DFT results

Mg3Hf3NiPd5 (Cmm2) by PBEsol => bulk modulus 108 GPa
TiSiO4 (I41/amd) by PBEsol => bulk modulus 238 GPa
intermetallic ZnSc$_{2}$In (Cmcm, #63) by PBEsol => bulk modulus 79 GPa
intermetallic TaCoIr$_{2}$ (I-4m2, #119) by PBEsol => bulk modulus 319 GPa
Ga$_{3}$BP$_{4}$ (R3m, #160) by BEEF-vdW => bulk modulus 87 GPa
MnHfO3 (R-3) by PBEsol => bulk modulus 158 GPa
silver gallium aluminum selenide (AgGa$_{4}$AlSe$_{8}$) (P-42m, #111) by SevenNet-l3i5 (machine-learned potential) => bulk modulus 30 GPa
ordered Hg$_{0.25}$Mg$_{0.75}$Se$_{0.25}$Te$_{0.75}$ (Amm2, #38) by PBEsol => bulk modulus 39 GPa
Rh2ZnGe (P4/mmm) by PBEsol => bulk modulus 205 GPa
calcium tin selenide (CaSn$_{2}$Se$_{3}$) (P-3m1, #164) by PBEsol => bulk modulus 54 GPa
InB$_{6}$P$_{7}$ (Imm2, #44) by MACE-MPA-0 (machine-learned potential) => bulk modulus 117 GPa
In6P5As (Pmm2) by PBEsol => bulk modulus 65 GPa
intermetallic CoAl$_{4}$ (I4/mmm, #139) by PBEsol => bulk modulus 108 GPa
Pb$_{6}$Se$_{5}$Te (C2/m, #12) by PET-OMAD-S (machine-learned potential) => bulk modulus 46 GPa
MgZn$_{2}$SSe$_{2}$ (Cm, #8) by PBEsol => bulk modulus 62 GPa
ordered LaSb$_{0.25}$As$_{0.75}$ (Pm-3m, #221) by PBEsol => bulk modulus 67 GPa
LaCo2Ag (P4/mmm) by MACE-MPA-0 (machine-learned potential) => bulk modulus 99 GPa
intermetallic NbRh$_{2}$Cu (P4/mmm, #123) by HSE06 => bulk modulus 241 GPa
MgAgP (P4/nmm) by r2SCAN => bulk modulus 86 GPa
sodium calcium tin bromide (Na$_{2}$CaSnBr$_{6}$) (R3, #146) by MACE-MPA-0 (machine-learned potential) => bulk modulus 19 GPa
Bi2O2Te (I4/mmm) by PBEsol => bulk modulus 81 GPa
RbPbSbBr6 (P312) by PET-MAD-S 1.6 (machine-learned potential) => bulk modulus 11 GPa
LaIrAl6 (P4/mmm) by PET-OMAD-S (machine-learned potential) => bulk modulus 85 GPa
Au2AsPSe8 (P1) by HSE06+D3(BJ) => bulk modulus 20 GPa